* [ZnF4]2- in aqueous media, T-4 geometry, singlet spin state: B3LYP-D4/C-PCM with no outer waters harmonic frequency of the highest-energy normal mode 439 cm^-1
* In-Ga-Zn oxide (amorphous, 1:3:6 metal atomic ratio), Ga atom (neighbours O at 1.85, 1.86, 1.88 and 1.89 Å; nearest metal Ga at 2.95 Å; 5.09 Å from the defect) at an O vacancy holding one H (charge 0; as H on metal; the missing O was bonded to 1 Ga and 3 Zn; nearest metals Zn at 1.5 Å, Ga at 2.1 Å, Zn at 2.6 Å, Zn at 3.1 Å and Ga at 3.2 Å): HSE06 on r2SCAN geometries (remark: a learned potential made the glass; this form is never the stable one in HSE06) site-projected s spin magnetisation (PAW sphere) 0.001 electrons, α minus β p-electron population in the atom's PAW sphere 0.001 electrons, atomic d spin population ρ_d within the PAW radius 0.001 electrons
* SiO2(101) (α-cristobalite, single SiOH: 4.9 nm⁻²), Cl atom (in CH4Cl2HfN; bonded to Hf; one of 2 alike) of the adsorbed product of the step O-HfCl3* + MeNH2 → O-HfCl2(NHMe)* + HCl (earlier: HfCl4 binds at O-H and loses Cl as HCl), areal coverage of 0.61 per square nanometer: HSE06 ΔSCF on r2SCAN+rVV10 geometries (remark: not checked against measurements; the product may have lower forms) Cl 2p3/2 core-level shift with respect to Hf-bound Cl in gaseous HfCl4 -1.41 eV
* wurtzite AlN alloyed with La at 16.7% of cation sites, with La filling contiguous (0001) planes in turn, monodomain state, Al40La8N48 cell at its equilibrium lattice parameters: HSE06 (remark: the same calculation in r2SCAN+rVV10 missed its lab check; uncertain, as one strain is very soft) 33 component of the piezoelectric strain tensor d 6.4 pm/V, 31 component of the piezoelectric strain tensor d -2.8 pm/V, 15 component of the piezoelectric strain tensor d -33.8 pm/V
* the reaction Ti(N(CH3)2)2Cl2* → Ti(N(CH3)2)Cl2* + N(CH3)2* on N/Ti-terminated TiN(100): RPBE//rev-vdW-DF2 intrinsic activation energy of the surface step, from the adsorbed reactant 1.51 eV, transition-state energy relative to the gas-phase reactant 0.86 eV
* bare Co(0001) surface, tricarbonyl(trimethylenemethane)ruthenium adsorbed on a full inhibitor layer of 3-hexyne (bound by hexyne → C6H9* + ½ H2; 3.4 per nm²), less one molecule per cell,, 1.47 nm² supercell: transition-state theory on rev-vdW-DF2//r2SCAN+rVV10 (remark: not checked against measurements; the reference layer relaxed to a lower form; with estimated vibrations) Arrhenius activation energy of molecular desorption at 250 °C 0.90 eV, base-10 logarithm of the rate constant for desorption of the intact molecule in s⁻¹ at 150 °C 7.7, base-10 logarithm of the rate constant for desorption of the intact molecule in s⁻¹ at 250 °C 9.8, base-10 logarithm of the rate constant for desorption of the intact molecule in s⁻¹ at 350 °C 11.2
* gas-phase reaction NiCl2 + SiH4 → NiHCl + SiH3Cl: transition-state theory on ωB97M(2)//PBE0-D3(BJ) (remark: not checked against measurements; the saddle lies below the separated products; the program warned about an electronic state; oxidative addition wasn't searched) log10 of the reaction frequency per molecule (s⁻¹) in 100 Pa of co-reactant at 200 °C -1.8, log10 of the reaction frequency per molecule (s⁻¹) in 100 Pa of co-reactant at 300 °C -0.7, log10 of the reaction frequency per molecule (s⁻¹) in 100 Pa of co-reactant at 400 °C 0.1
* NH2/NH-terminated amorphous Si3N4 (4.3 NH2/nm², 4.3 NH/nm²), reaction N-H* + SiH4 → N-SiH3* + H2, 1.16 nm² periodic slab, gas held at 10 Pa: transition-state theory on r2SCAN+rVV10 (remark: not checked against measurements; its edge-sharing tetrahedra may be unusually reactive; one patch of a glass that a learned potential made; the slab has a lower form) log10 of the pre-exponential factor for product desorption in s⁻¹ at 250 °C 12.6, decadic logarithm of the rate constant for release of the gaseous product from the surface in s⁻¹ at 250 °C 12.7
* Ru atom inserted into amorphous SiOCN containing 11% H, charge state q = +2, electron chemical potential at midgap, average over the cells' most stable sites: r2SCAN (remark: not checked against measurements; the glass is a bond-switching model) solution energy referenced to bulk Ru 6.25 eV, solution energy relative to an isolated Ru atom -0.02 eV
* gas-phase reaction GaCl3(NCMe) → GaCl3 + MeCN, NCMe: acetonitrile: PBE0-D3(BJ) Ga-N bond distance to the departing ligand in the reactant complex 2.064 angstrom, total Wiberg-Mayer bond index to the leaving ligand 0.42, relaxed force constant (1/compliance constant) of the scissile bond 92 N/m, Q_Bader(L), L = leaving ligand, reactant geometry 0.10 e, unrelaxed electronic dissociation energy 116 kJ/mol
* a free-standing (-111) film of 5 cation layers cut from monoclinic (P21/c) ZrO2, with 2 × (O replaced by NH) on each face per 44 Å² cell: one-shot HSE06 on r2SCAN+rVV10 orbitals and geometries (remark: not checked against measurements; sensitive to the arrangement of H; the k-mesh can miss a band edge) depth of the bulk conduction band minimum below the mean vacuum level of the two faces 1.48 eV
* perovskite-type BaSnO3, (001)-oriented film under -3% biaxial strain, space group I4/mcm, pseudocubic axes with a ≤ b, single domain, 0 K, constant strain: LDA (remark: not checked against measurements) orientationally averaged static dielectric constant 17.2, static k value in the film thickness direction 22.0, static relative permittivity along the a axis 14.8, b-axis static dielectric constant 14.8, total (ionic + electronic) dielectric constant in the c direction 22.0